When Y₄ScCu₅ [P4/mmm] is calculated with LDA, the density of states within about 0.2 eV of the Fermi level is 0.639 states/eV per atom.
When the (001) face of NaCl-type yttrium antimonide (slab thickness = 15.3 Å) is calculated with r²SCAN+rVV10, the work function is 4.15 eV.
When a neutral missing Ni atom in Ni₃Cu₃S₈ [R-3m] (28-atom simulation cell) is calculated with HSE06, the density of states within about 0.4 eV of the Fermi level is 0.423 states/eV per atom.
We ran SCAN+rVV10 on a neutral missing O atom in MgLa₂GeO₆ [R-3] (30-site supercell, all Δμ = 0 relative to the elemental phases) (remark: doubtful: it includes the strain energy of another functional's geometry) and found that its formation energy is 5.68 eV.
When LuCuIn [P-62m] is calculated with HSE06 (remark: doubtful: it includes the strain energy of another functional's geometry), the formation energy is -0.46 eV per atom.
We ran r²SCAN on the (110) face of Ir₄Rh₄Ni [I4/mmm] (slab thickness = 11.3 Å) and found that its surface energy is 2.72 J/m².
When the (11-20) face of Y₂CuAs₂ [P6₃/mmc] (slab thickness = 4.1 Å) is calculated with GGA-PBEsol, the surface energy is 1.34 J/m².
When the (001) surface of LaRuIn4 [Pmma] (22.2 Å film) is calculated with r²SCAN, the density of states within about 0.2 eV of the Fermi level is 0.485 states/eV per atom.
When CuPd₄O₈ [R3m] is calculated with GGA-PBEsol, the volume is 12.2 Å³ per atom.
When the (11-20) face of LuPtP [P-6m2] (slab thickness = 6.1 Å) is calculated with HSE06, the density of states within about 0.2 eV of the Fermi level is 0.223 states/eV per atom.
We ran HSE06@PBE on the (100) surface of Cd6S5Te [C2] (12.6 Å film) and found that its computed smallest direct gap is 2.046 eV.
We ran HSE06 on the (11-20) face of AcTlSe₂ [R-3m] (slab thickness = 6.8 Å) and found that its electron affinity is 2.76 eV.
When a (100) surface slab of Hf₂Co₂In (approximately 7 Å thick, indexed in the ordered unit cell, with Mn on the outermost Co sites) is calculated with HSEsol, the computed band gap is 0.00 eV.
When the (10-11) face of La₂AuAl₆Ge₄ [R-3m] (slab thickness = 7.3 Å) is calculated with r²SCAN (remark: doubtful), the density of states within about 0.2 eV of the Fermi level is 0.316 states/eV per atom.
When RbScTl2Cl6 [R3] is calculated with BLYP, the computed widest gap near the Fermi level is 3.575 eV and the computed gap between filled and empty levels is 3.575 eV.
When ZrVMoGa₄ [I-4m2] is calculated with r²SCAN, the density is 7.832 g/cm³, the mean distance to the nearest neighbour is 2.595 Å, the lattice constant a is 6.473 Å, the lattice constant c is 5.232 Å, the mean distance from V to its 10 nearest neighbours is 2.669 Å and the mean distance from Mo to its 10 nearest neighbours is 2.669 Å.
We ran GGA-PBEsol on the (001) face of Fe₂Co₃Pt₄ [C2/m] (slab thickness = 7.5 Å) and found that its net magnetic moment is 1.48 μB per atom.
When CaPS₃ [R-3] is calculated with HISS, the computed smallest direct gap is 4.427 eV and the hole mass (harmonic mean over directions) is 1.439 m_e.
When Zn substituting for Al in LaAl2Ge2 [P-3m1] (1 in 12) is calculated with r²SCAN, the density of states within about 0.4 eV of the Fermi level is 0.335 states/eV per atom.
When the (100) face of Ti₂RhSi₂ [C2/m] (slab thickness = 8.6 Å) is calculated with r²SCAN, the density of states within about 0.2 eV of the Fermi level is 0.639 states/eV per atom.
We ran r²SCAN on In substituting for Sb in CaPt5Sb [P-1] (1 in 6) (remark: doubtful: it includes the strain energy of another functional's geometry) and found that its substitution energy is 0.16 eV.
When a Sr dopant on a Gd site in gadolinium nickelate (GdNiO₃) [R-3c] (site fraction 1/8) is calculated with HSE06 (remark: doubtful: it includes the strain energy of another functional's geometry), the substitution energy is 3.14 eV.
When SrAuZn₃ [I4mm] is calculated with r²SCAN, the volume is 20.6 Å³ per atom.
We ran r²SCAN0 on Mg₂Cd₄Te₃Se₃ [P1] and found that its computed band gap is 2.85 eV.
When Si₄CSnGe₂ [Cm] is calculated with MACE-MPA-0 (machine-learned potential), the bulk modulus is 69 GPa.
When a (001) surface slab of CmAs (~12 Å thick) is calculated with TM, the density of states within about 0.2 eV of the Fermi level is 0.126 states/eV per atom, the spin polarisation near the Fermi level is 68.37 % and the largest spin moment on one atom is 6.709 μB.
When Ni₂PtI₉ [P3] is calculated with GGA-PBEsol, the density is 6.583 g/cm³, the mean distance to the nearest neighbour is 2.648 Å, the lattice constant a is 6.685 Å, the lattice constant c is 9.481 Å, the mean distance from Pt to its 6 nearest neighbours is 2.697 Å and the mean distance from Ni to its 6 nearest neighbours is 2.660 Å.
We ran GGA-PBEsol on ZrFeNiSi₂ [I-4m2] and found that its bulk modulus is 194 GPa.
We ran r²SCAN+SOC on Zn substituting for Si (9-fold site) in ScRh3Si7 [R-3c] (1 in 28) and found that its density of states within about 0.4 eV of the Fermi level is 0.136 states/eV per atom.
We ran BLYP on the (110) surface of NbRhCuIn [F-43m] (6.7 Å film) (remark: doubtful: it includes the strain energy of another functional's geometry) and found that its surface energy is 1.12 J/m².
When the (11-20) surface of PbRuTeO6 [P312] (5.3 Å film) is calculated with r²SCAN (remark: doubtful: it includes the strain energy of another functional's geometry), the surface energy is 0.63 J/m².
We ran MACE-MPA-0 (machine-learned potential) on BaSr [Fd-3m] and found that its volume is 58.4 Å³ per atom.